HSE06 ΔSCF on r2SCAN+rVV10 geometries run on Si(100)-(2×1), with one OH and one H on each dimer, and every OH on the same side of the row, F atom (bonded to Si of the surface; accepting an H bond from O; one of 2 alike) of reacted XeF2 (split into Xe (with no bond to the surface) and 2 × F (on Si)), coverage 0.85 per nm² (remark: not checked against measurements; other products may be lower) finished: ΔBE(F 1s) vs. F bonded to Xe in XeF2(g) = -1.28 eV
RPBE ΔSCF on r2SCAN+rVV10 geometries run on bare Co(0001) surface, F atom (bonded to 3 Co of the surface; one of 2 alike) of reacted XeF2 (split into Xe (with no bond to the surface) and 2 × F (on Co)), adsorption density 1.19 nm⁻² (remark: not checked against measurements; other products may be lower) finished: ΔEB(F 1s) relative to Xe-bonded F in XeF2 gas with the surface's pre-adsorption work function added = -2.73 eV
r2SCAN ΔSCF on r2SCAN+rVV10 geometries run on p(2×1)-O/Mo(110) (0.5 ML, threefold hollow), F atom (bonded to Si; F-Si 1.57 Å; one of 2 alike) of intact adsorbed SiF4, adsorption density 0.89 nm⁻² (remark: not checked against measurements; partly dissociated, with a bond stretched by over 18%; at best metastable, as a reacted form is lower) finished: ΔEB(F 1s) relative to Si-bonded F in SiF4 gas with the surface's pre-adsorption work function added = -3.30 eV, F 1s initial-state shift vs. Si-bound F in SiF4(g), adsorbate-free surface work function added = -1.32 eV, final-state relaxation contribution to the F 1s chemical shift from fluorine bonded to silicon in the free SiF4 molecule, vacuum-referenced by adding the adsorbate-free surface's work function = -1.98 eV
HSE06 ΔSCF on r2SCAN+rVV10 geometries run on non-crystalline SiO2 carrying 4.1 OH per nm² of surface, F atom (in a molecule with no bond to the surface; bonded to Cl; accepting an H bond from O; one of 2 alike) of intact adsorbed ClF3, adsorption density 0.69 nm⁻² (remark: not checked against measurements; one small patch, and a learned potential made the glass; the surface is metastable, as it has a lower form) finished: ΔEb(F 1s) relative to the Cl-bound F site in an isolated ClF3 molecule (1.71 Å from its non-H neighbor) = -1.36 eV
RPBE ΔSCF on r2SCAN+rVV10 geometries run on bare Ir(111), F atom (in F5Mo; bonded to Mo; one of 3 alike) of the adsorbed product of the step MoF6 → MoF5* + F*, coverage 0.98 per nm² (remark: not checked against measurements; the product may have lower forms) finished: ΔEB(F 1s) relative to Mo-bonded F in MoF6 gas with the surface's pre-adsorption work function added = -3.87 eV
r2SCAN ΔSCF on r2SCAN+rVV10 geometries run on amorphous Al2O3 with 7.2 OH per nm², F atom (in C2F3O2; bonded to C; one of 3 alike) of reacted CF3COOH (split into C2F3O2 (on Al) and H (on O)), coverage 0.90 per nm² (remark: not checked against measurements; one small patch, and a learned potential made the glass; the surface is metastable, as it has a lower form; other products may be lower) finished: ΔBE(F 1s) vs. F bonded to C in CF3COOH(g) = -1.06 eV, F 1s XPS shift due to initial-state effects, relative to C-bound F in CF3COOH vapor = -0.32 eV, F 1s core-level shift minus its initial-state part, relative to F bonded to C in gas-phase CF3COOH = -0.74 eV
HSE06 ΔSCF on r2SCAN geometries run on monoclinic hafnium(IV) oxide (No. 14), F interstitial (F_i), charge -1, atom: F with 3 Hf at 2.14 to 2.46 Å and 6 O at 2.25 to 2.58 Å, part of the defect (remark: such values missed their lab check, which had only other elements) finished: F 1s XPS chemical shift vs. F on the O site (q = +1) = -2.28 eV
RPBE ΔSCF on r2SCAN+rVV10 geometries run on bare (110) face of RuAl, F atom (bonded to Al and 2 Ru of the surface) of reacted NF3 (split into N (on Al and Ru) and 3 × F (on Al and Ru)), adsorption density 1.00 nm⁻² (remark: not checked against measurements; other products may be lower) finished: ΔEB(F 1s) relative to N-bonded F in NF3 gas with the surface's pre-adsorption work function added = -5.72 eV
PBEsol ΔSCF on r2SCAN+rVV10 geometries run on bare W(110), F atom (bonded to 2 W of the surface) of reacted MoF6 (split into F4Mo (on W) and 2 × F (on W)), coverage 0.88 per nm² (remark: not checked against measurements; other products may be lower) finished: ΔEB(F 1s) relative to Mo-bonded F in MoF6 gas with the surface's pre-adsorption work function added = -3.70 eV
PBEsol ΔSCF on r2SCAN+rVV10 geometries run on bare Cu(111), F atom (in F3S, which has no bond to the surface; bonded to S; one of 3 alike) of reacted SF6 (split into F3S (with no bond to the surface) and 3 × F (on Cu)), coverage 1.14 per nm² (remark: not checked against measurements; other products may be lower; a charge-transfer final state, so the main line may lie higher) finished: ΔEB(F 1s) relative to S-bonded F in SF6 gas with the surface's pre-adsorption work function added = -2.55 eV
r2SCAN ΔSCF run on zinc-blende Si0.5Ge0.5, P–F defect pair (P_Ge–F_i), an ordered alloy, charge 0, atom: F with 1 Si at 1.77 Å, part of the defect (remark: such values missed their lab check, which had only other elements; one k-point can split like atoms by about 0.3 eV) finished: F 1s core-level binding energy shift relative to interstitial F in charge state -1 = 0.79 eV, initial-state term of ΔEB(F 1s) (reference: interstitial F, defect charge -1) = 0.62 eV, core-hole screening contribution to the F 1s binding-energy shift with respect to the fluorine interstitial with charge -1 = 0.17 eV
RPBE ΔSCF on r2SCAN+rVV10 geometries run on bare NiSi(010), in the setting Pnma, whose b is the shortest axis, F atom (bonded to W, and to Si of the surface; F-W 2.25 Å, F-surface Si 1.68 Å) of intact adsorbed WF6, coverage 0.89 per nm² (remark: not checked against measurements; the thin slab distorts; the surface is metastable, as it has a lower form; partly dissociated, with a bond stretched by over 18%; at best metastable, as a reacted form is lower) finished: ΔEB(F 1s) relative to W-bonded F in WF6 gas with the surface's pre-adsorption work function added = -2.71 eV
PBEsol ΔSCF on r2SCAN+rVV10 geometries run on bare TiN(100), F atom (bonded to Hf, and to Ti of the surface; one of 4 alike) of intact adsorbed HfF4, coverage 0.86 per nm² (remark: not checked against measurements) finished: ΔEB(F 1s) relative to Hf-bonded F in HfF4 gas with the surface's pre-adsorption work function added = -3.96 eV
PBEsol ΔSCF on r2SCAN+rVV10 geometries run on (0001) surface of 4H-SiC with every top-layer Si atom terminated by a single OH, F atom (bonded to Hf) of intact adsorbed HfF4, adsorption density 1.02 nm⁻² (remark: not checked against measurements; an idealized termination) finished: ΔBE(F 1s) vs. F bonded to Hf in HfF4(g) = -3.83 eV
HSE06 ΔSCF on r2SCAN+rVV10 geometries run on a-Si3N4 surface at coverages of 4.3 nm⁻² for NH2 and 4.3 nm⁻² for NH, F atom (bonded to Si of the surface) of reacted NF3 (split into N2 (with N from the slab, with no bond to the surface), 2 × F (on Si) and HF (with H from the slab, with no bond to the surface)), adsorption density 0.86 nm⁻² (remark: not checked against measurements; one small patch, and a learned potential made the glass; the surface is metastable, as it has a lower form; other products may be lower) finished: ΔBE(F 1s) vs. F bonded to N in NF3(g) = -4.92 eV
r2SCAN ΔSCF on r2SCAN+rVV10 geometries run on bare (110) face of NiAl, F atom (in C4F4; bonded to C; F-C 1.37 Å; one of 2 alike) of reacted hexafluorobutadiene (split into 2 × F (on Al) and C4F4 (on Al and Ni)), adsorption density 1.08 nm⁻² (remark: not checked against measurements; other products may be lower) finished: F 1s CLS w.r.t. C-bound F in C4F6(g) (heavy-neighbour distance 1.31 Å, adsorbate-free surface WF added) = -4.35 eV, initial-state part of the F 1s shift (relative to F bonded to C in gaseous C4F6, 1.31 Å from its heavy neighbour, after adding the adsorbate-free surface's work function) = -1.38 eV, final-state (screening) part of the F 1s shift (relative to F bonded to C in gaseous C4F6, 1.31 Å from its heavy neighbour, after adding the adsorbate-free surface's work function) = -2.97 eV
r2SCAN ΔSCF on r2SCAN+rVV10 geometries run on non-crystalline InGaZnO4 carrying 6.9 OH per nm² of surface, F atom (bonded to C; one of 6 alike) of intact adsorbed hexafluoroacetylacetone (enol), adsorption density 0.86 nm⁻² (remark: not checked against measurements; one small patch, and a learned potential made the glass; the surface is metastable, as it has a lower form; at best metastable, as a reacted form is lower; a bond of the surface opens) finished: F 1s XPS chemical shift from F in the 1.35 Å F–C bond of gas-phase hexafluoroacetylacetone (Hhfac) = -1.28 eV, initial-state part of the F 1s shift (relative to F bonded to C in gaseous Hhfac, 1.35 Å from its heavy neighbour) = -0.49 eV, final-state (screening) part of the F 1s shift (relative to F bonded to C in gaseous Hhfac, 1.35 Å from its heavy neighbour) = -0.79 eV
PBEsol ΔSCF on r2SCAN+rVV10 geometries run on bare Rh(111) surface, F atom (bonded to 2 Rh of the surface) of reacted NF3 (split into N (on Rh) and 3 × F (on Rh)), adsorption density 1.01 nm⁻² (remark: not checked against measurements; other products may be lower) finished: ΔEB(F 1s) relative to N-bonded F in NF3 gas with the surface's pre-adsorption work function added = -6.89 eV
r2SCAN ΔSCF run on ordered Hf0.5Zr0.5O2 (No. 7), F–vacancy defect pair (F_O–V_O), polar orthorhombic phase, Hf and Zr in alternate (001) planes, charge -3, on the O site with 2 Hf at 2.04 to 2.13 Å and 1 Zr at 2.17 Å and the O site with 2 Zr at 2.04 to 2.16 Å and 1 Hf at 2.13 Å, atom: F with 1 Hf at 2.14 Å, 2 Zr at 2.23 to 2.27 Å and 6 O at 2.51 to 2.77 Å, part of the defect (remark: such values missed their lab check, which had only other elements) finished: F 1s XPS chemical shift vs. F on the O site (q = +1) = -1.00 eV, initial-state contribution to the F 1s core-level shift relative to substitutional F on the O site in charge state +1 = -0.86 eV, core-hole screening contribution to the F 1s binding-energy shift with respect to substitutional F_O with charge +1 = -0.14 eV
HSE06 ΔSCF on r2SCAN geometries run on gallium mononitride, F replacing N (F_N), charge 0, atom: F with 3 Ga at 1.92 to 2.26 Å, part of the defect (remark: such values missed their lab check, which had only other elements) finished: F 1s XPS chemical shift vs. F on the N site (q = +2) = -1.89 eV
PBEsol ΔSCF on r2SCAN+rVV10 geometries run on OH-terminated m-ZrO2(-111) (4.5 bridging OH nm⁻²), F atom (bonded to Zr of the surface; accepting an H bond from O; one of 2 alike) of reacted ClF3 (split into ClF (on O) and 2 × F (on Zr)), adsorption density 0.75 nm⁻² (remark: not checked against measurements; other products may be lower) finished: chemical shift ΔEb of the F 1s photoelectron line against its mean position for the different Cl-bonded F atoms in ClF3 vapour = -4.55 eV
PBEsol ΔSCF on r2SCAN+rVV10 geometries run on Si-terminated bare CoSi2(111) surface (outermost trilayer Si-Co-Si), F atom (in F5W; bonded to W, and to Si of the surface; one of 2 alike) of reacted WF6 (split into F5W (on Co and Si) and F (on Si)), adsorption density 0.91 nm⁻² (remark: not checked against measurements; other products may be lower) finished: ΔEB(F 1s) relative to W-bonded F in WF6 gas with the surface's pre-adsorption work function added = -2.66 eV
PBEsol ΔSCF on r2SCAN+rVV10 geometries run on bare Ru(0001) surface, F atom (in F4W; bonded to W, and to Ru of the surface; one of 2 alike) of the adsorbed product of the step WF5* → WF4* + F* (earlier: WF6 dissociates at its bond to F), adsorption density 0.99 nm⁻² (remark: not checked against measurements; the product may have lower forms) finished: ΔEB(F 1s) relative to W-bonded F in WF6 gas with the surface's pre-adsorption work function added = -3.49 eV